Calculations on a single Sn adatom at a B step (with a triangular microfacet) of Cu(111) with GGA-PBEsol (remark: the same calculation in r2SCAN+rVV10 missed its lab check on metal adatoms) yield an adsorption energy at the step's foot, from the free atom (negative if bound) of -4.513 eV.
With r²SCAN+rVV10, we obtain for a lone Ag adatom at a step of Ta(110) whose edge runs along a close-packed row (remark: this method missed its lab check on metal adatoms; the slab's magnetism may be an artefact) an adsorption energy at the step's foot, from the free atom (negative if bound) of -3.703 eV.
Calculations on a single Cu atom adsorbed at the B step edge (triangular microfacet) of Zr(0001) with r²SCAN+rVV10 (remark: this method missed its lab check on metal adatoms; the slab's magnetism may be an artefact) yield an adsorption energy at the step's foot, from the free atom (negative if bound) of -4.273 eV.
With RPBE, we obtain for a single Al adatom at an A-type step on Al(111) with 50% Mg in the edge row, at every other site (remark: the same calculation in r2SCAN+rVV10 missed its lab check on metal adatoms; the adatom is metastable, as it's lower once it enters or rearranges the surface; the added element's arrangement is assumed) an adsorption energy at the step's foot, from the free atom (negative if bound) of -3.002 eV.